Simulation summary

1. hafnium zirconate (space group Pc), pair made of Al at the Zr position and N at the O position, polar orthorhombic phase, Hf and Zr in alternate (001) planes, charge +3, spin 1/2, on the O site with 1 Hf and 2 Zr at a mean 2.11 Å, about C1 symmetry, nucleus: O with 1 N at 1.32 Å, 1 Zr at 2.17 Å and 1 Hf at 2.51 Å, 1.32 Å from the atom with the most spin: DFT-HSE06 l = 1 component of the spin population in the atom's PAW sphere 0.177 electrons
2. HfO2 (space group Pca21), C on O's site next to F on O's site, charge 0, spin 1/2, on the O site with 3 Hf at a mean 2.10 Å and the O site with 4 Hf at a mean 2.18 Å, about C1 symmetry, nucleus: O with 3 Hf at 2.07 to 2.12 Å, 4.27 Å from the atom with the most spin: DFT-HSE06 (remark: this charge is never the stable one; the electron may be partly the host's own) l = 1 component of the spin population in the atom's PAW sphere 0.015 electrons
3. θ-Al2O3 (space group C2/m), Mg on Al's site next to a vacancy of O, charge 0, spin 1/2, on the O site with 3 Al at a mean 1.83 Å and the Al site with 6 O at a mean 1.93 Å, about C1 symmetry, nucleus: O with 3 Al at 1.74 to 1.89 Å, 1.74 Å from the atom with the most spin, the higher in isotropic coupling's size of 2 such: DFT-HSE06 (remark: this charge is never the stable one) l = 1 component of the spin population in the atom's PAW sphere 0.029 electrons
4. monoclinic ZrO2 (space group P21/c), Te on O's site, charge +1, spin 1/2, on the O site with 3 Zr at a mean 2.09 Å, about C1 symmetry, nucleus: O with 4 Zr at 2.09 to 2.38 Å, 2.87 Å from the atom with the most spin: DFT-HSE06 (remark: this charge is never the stable one) l = 1 component of the spin population in the atom's PAW sphere 0.009 electrons
5. wurtzite AlN (space group P63mc), C on N's site next to Ca on Al's site, charge +1, spin 1/2, about Cs symmetry, nucleus: N with 4 Al at 1.87 to 1.90 Å, 5.18 Å from the atom with the most spin: DFT-HSE06 (remark: this charge is never the stable one) l = 1 component of the spin population in the atom's PAW sphere -0.034 electrons